{"formula": "AgNbMoO6", "sg": "P21, #4", "case": "gap: HSE06", "xc": "the Bethe-Salpeter equation (on r²SCAN's bands)", "Bethe-Salpeter binding energy Eb of the first singlet exciton [eV]": 0.557, "energy of the first bright exciton relative to the lowest singlet exciton [meV]": 165, "energy of the first non-dark singlet exciton relative to the lowest singlet [meV]": 91, "total oscillator strength density of the lowest-lying bright exciton [per nm³]": 0.36, "polarization-maximized oscillator strength of the lowest bright excitonic transition [per nm³]": 1.1, "singlet–triplet energy gap ΔEST [meV]": 88.1}